We ran B2GP-PLYP-D3(BJ)//ωB97X-D3(BJ) on the gas-phase dissociative ionization e⁻ + TiCp(NMe2)3 → Ti(NMe2)3⁺ + Cp + 2 e⁻ (remark: not checked against measurements) and found that its thermochemical reaction threshold ΔE(0 K) is 9.05 eV. When [Co(C2H3N3)(OH)(H2O)4]²⁺ dissolved in water (octahedral, singlet, ligand bound by 1 ring N, protonated at ring N; ligand, in any protonation state: 1,2,4-triazole) is calculated with B3LYP-D4/C-PCM with no outer waters, the maximum harmonic vibrational wavenumber is 3791 cm-1. We ran rev-vdW-DF2 on the reaction Ir(cyclo[CCH2CH2CHCHCH2CH2CH])* → Ir* + cyclo[CCH2CH2CHCHCH2CH2CH]* on Ir(111) precovered with 3.9 O per nm² (slab area 1.03 × 10⁻¹⁴ cm² per cell) (remark: this method puts whole depositions too far uphill) and found that its ΔE of reaction with adsorbates at infinite separation is 0.65 eV. We ran r2SCAN meta-GGA on a tungsten-for-gallium substitution (W_Ga) in cubic GaP (spin-polarized, total moment 2 μB at charge state +1 and 1 μB at charge state 0) (remark: such values missed their lab check) and found that its luminescence band width at 0 K for capture of an electron by the defect with charge +1 is 0.12 eV and its free-to-bound emission linewidth at 0 K (hole capture in charge state 0) is 0.12 eV. We ran PBEsol ΔSCF on r²SCAN+rVV10 geometries on a surface Ru atom (bonded to H, O and 9 Ru; 1.1 Å below the adsorbate-free surface's top heavy atom; one of 3 alike) beside reacted HCl (split into Cl (on Ru) and H (on Ru)) on Ru(0001)-p(2×2)-O (θ = 1/4, hcp sites) (surface concentration Γ = 0.99 nm⁻²) (remark: other products may be lower) and found that its binding energy of the Ru 3d5/2 photoemission line (zero at the Fermi level, calibrated using one measured line) is 280.09 eV and its ΔEB(Ru 3d5/2) relative to the substrate line is 0.09 eV. We ran r²SCAN+rVV10 on a vacuum-separated ZrO2 (110) slab containing 4 cation planes and constructed from the non-centrosymmetric orthorhombic structure (space group Pca2_1) (c as the polar axis, unpassivated) (remark: not checked against measurements) and found that its CN_eff (cation layer 1 from the surface, two-face average) is 5.3 and its CN_eff (cation layer 2 from the surface, two-face average) is 6.6. When single Ru atom on unsupported 1H-phase WSe2 monolayer with a pore left by removing one W and its full shell of six Se is calculated with rev-vdW-DF2 on r²SCAN+rVV10 geometries (remark: the same calculation in r2SCAN+rVV10 missed its lab check; the empty opening is metastable), the E_sheet + E_free atom − E_sheet+atom at the most stable site is 7.02 eV and the most favorable site energy, adatom on the perfect sheet as reference is -4.51 eV. When a Ga atom (bonded to 4 O at 1.81 to 1.93 Å) in InGaZnO4 quenched into the amorphous state at 3 K ps⁻¹ (defect-free, melt-quenched sample 2) is calculated with r²SCAN with semicore states (remark: such values missed their lab check; a learned potential made the glass), the ⁷¹Ga quadrupole coupling constant (C_Q) is -17.9 MHz. We ran HSE06 hybrid DFT on a V_O+2H complex in a-InGaO (In:Ga = 2:1) (remark: a learned potential made the glass; not checked against measurements; only 4 of 8 sites gave a value; in r2SCAN it would probably ionise first at some sites) and found that its standard deviation across sites of the minimum single-step activation energy for 2 M–H → M–H + OH (M = metal, q = 0) is 0.32 eV. We ran rev-vdW-DF2 on the reaction Al(N(CH3)2)(C2H5)* → Al(N(CH3)2)* + C2H5* on Al-terminated γ-TiAl(110) and found that its transition-state Al–C bond length for the bond being broken is 2.83 Å, its imaginary frequency of the transition state (magnitude, rigid slab) is 32 cm-1, its net Bader charge of the adsorbate at the transition state is -0.91 e and its E_ZPE(TS) − E_ZPE(IS) is -0.05 eV. When the reaction AlMe3 → AlMe2* + Me* (AlMe3 = trimethylaluminium) on bare TiN(100) (1.16 nm² cell, gas at 10 Pa) is calculated with transition-state theory on r²SCAN+rVV10 (remark: this method missed its lab check on sticking probabilities; the product can fall back, so it assumes a further step that takes 1 s; with estimated vibrations), the base-10 logarithm of the per-site net rate in s⁻¹ at 150 °C, assuming no competing reactions is -13.2, the base-10 logarithm of the per-site net rate in s⁻¹ at 250 °C, assuming no competing reactions is -10.8, the base-10 logarithm of the per-site net rate in s⁻¹ at 350 °C, assuming no competing reactions is -9.1 and the base-10 logarithm of the per-site net rate in s⁻¹ at 450 °C, assuming no competing reactions is -8.6. When SiH3Cl* → SiH3* + Cl* on Cu(111) is calculated with harmonic transition-state theory on RPBE//rev-vdW-DF2 (remark: the reactant is unbound in this method, so this means little), the log10(kf/s⁻¹) at 200 °C is 7.6, the log10(kf/s⁻¹) at 300 °C is 8.4 and the log10(kf/s⁻¹) at 400 °C is 9.0. We ran RPBE on aluminum-on-titanium-site plus titanium monovacancy pair in Al2Ti in Cmmm (cell chosen so that a < b) (remark: the same calculation in r2SCAN missed its lab check on diffusion in compounds; uses lower magnetic states in which it wasn't relaxed) and found that its effective formation energy at 300 °C and exact stoichiometry is 2.18 eV. We ran a collision-limit estimate on ωB97M(2)//PBE0-D3(BJ) on the gas-phase reaction Bi(SiMe3)Cl2 → BiCl2 + SiMe3 (remark: not checked against measurements) and found that its log10 k∞ (s⁻¹), upper bound, 200 °C is -6.5, its log10 k∞ (s⁻¹), upper bound, 300 °C is -2.1 and its log10 k∞ (s⁻¹), upper bound, 400 °C is 1.1. When Te-doped 4H-SiC (P6₃mc, 1.0×10²¹ cm⁻³, 2.08% of C sites substituted) (periodic array of neutral dopants, site beside 4 Si (hexagonal), at the undoped r2SCAN lattice, site symmetry m, no spin-orbit coupling) is calculated with r2SCAN meta-GGA (remark: not checked against measurements; another form is close in energy, and other methods may prefer it), the calculated Eg between filled and empty bands (doped supercell, sampled k-points) is 0.340 eV. When the band of the Mo-O stretch of O bonded to Al and Mo (mixed with the bend of OH bonded to Mo; one mode per cell) at the reacting site after the step O-MoF5* + H2O → O-MoF4(OH)* + HF (earlier: MoF6 binds at O-H and loses F as HF) on hydroxylated alpha-Al2O3 (0001) carrying 15.3 × 10¹⁴ bridging OH/cm² (computational cell 1.4 nm² in area) is calculated with r²SCAN+rVV10 (remark: such values missed their lab check in r2SCAN+rVV10; the product may have lower forms), the harmonic frequency ω is 891 cm-1 and the harmonic wavenumber after deuteration (H → D) is 881 cm-1. We ran ωB97M-V/C-PCM//B3LYP-D4 on aqueous Si–Si hydrolysis of the silicon model cluster SiH(SiH3)2–SiH3 (direct mechanism in pure water, no adduct, 3 extra explicit H2O, alternative to the lowest-energy path found) (remark: this method missed its lab check) and found that its Δ‡G at 25 °C (greatest increase from the reactants or any preceding local minimum) is 154.9 kJ mol⁻¹. We ran r²SCAN+rVV10 on ferroelectric orthorhombic (Pca2_1) Hf0.5Zr0.5O2(001) sandwiched between short-circuited Si-terminated CoSi2(001) electrodes (8 cation planes thick, ordered alloy, fluorite-type CoSi2 strained to fit the film, abrupt single-domain model, polarization counted from cubic fluorite, with 1 O removed for each outermost cation at its top interface) (remark: not checked against measurements; the electrode is strained by up to 5.1%; such voltages were far off in lab checks, mostly with the wrong sign) and found that its built-in potential difference at zero D field (electron SBH, top minus bottom) is -0.51 V. When a surface O atom (bonded to H and Si, and to Al of the adsorbate; donating an H bond to O; 0.1 Å below the adsorbate-free surface's top heavy atom) beside the adsorbed product of the step O-H* + AlEt3 → O-AlEt2* + C2H6 on α-cristobalite SiO2(101) surface with 4.9 single silanol groups per nm² (surface concentration Γ = 0.61 nm⁻²) is calculated with PBEsol ΔSCF on r²SCAN+rVV10 geometries (remark: its lab check passed, but had no case like this; the product may have lower forms), the binding energy Eb of the oxygen 1s level with respect to the vacuum level of the surface without adsorbates (calibrated to one measured line) is 539.50 eV and the ΔEB(O 1s) relative to the substrate line is 1.56 eV. When a C atom (bonded to 3 H and C; C-C 1.49 Å) of gaseous acetylacetone (enol) (Hacac) (isolated molecule) is calculated with HSE06 ΔSCF on r²SCAN+rVV10 geometries, the binding energy Eb of the carbon 1s level with respect to the vacuum level on a scale anchored to one measured peak is 291.24 eV and the C 1s binding energy shift relative to C bonded to 4 H in gas-phase CH4 is 0.40 eV. We ran PBE0-D3(BJ)//ωB97X-D3(BJ) on the gas-phase dissociative ionization e⁻ + CrOCl → CrCl⁺ + O + 2 e⁻ (remark: not checked against measurements) and found that its thermochemical reaction threshold ΔE(0 K) is 12.95 eV. We ran r²SCAN+rVV10 on SiMe3Cl adsorbed on bare Mo(110) (coverage 0.89 per nm², reacted: split into SiC3H9 (on Mo) and Cl (on Mo), 1 Si-Cl bond opened) (remark: this method missed its lab check; other products may be lower) and found that its reactive adsorption energy relative to the gas-phase molecule (negative = exothermic) is -2.64 eV. When the reactant-complex minimum on the gas-phase potential energy surface for Si(OCH3)3(CH2CH2CH3) + cyclo[OSiH2OSiH2] → Si(OCH3)2(CH2CH2CH3)(OSiH2OSiH2OCH3) (singlet; second reactant: a molecular model of a siloxane ring of two Si; surface modeled: silica) is calculated with ωB97X-D3(BJ), the Si-O distance (shorter bond that the reaction breaks) is 1.68 Å, the Si-O Mayer bond order (shorter bond that the reaction breaks) is 0.95, the Si-O distance (longer bond that the reaction breaks) is 1.70 Å, the Si-O Mayer bond order (longer bond that the reaction breaks) is 0.94, the Si···O separation for the shorter bond made in the reaction is 2.13 Å and the MBO of the shorter Si–O bond formed by the reaction is 0.32. We ran r2SCAN meta-GGA on an O atom (neighbours Ga at 1.88 Å (which has 4 O), Ga at 1.95 Å (4 O), In at 2.29 Å (7 O), In at 2.58 Å (5 O); 3.02 Å from the defect) at an O vacancy holding one H (charge 0; as H on metal; the missing O was bonded to 1 In and 2 Ga; nearest metals Ga at 1.9 Å, In at 2.1 Å, Ga at 2.1 Å, Ga at 3.1 Å and Ga at 3.6 Å) in amorphous In-Ga oxide (In:Ga = 1:5) (remark: a learned potential made the glass; this form is never the stable one in HSE06) and found that its s-orbital spin population in the atom's PAW sphere is 0.012 electrons and its np↑ − np↓ within the atomic PAW sphere is 0.086 electrons.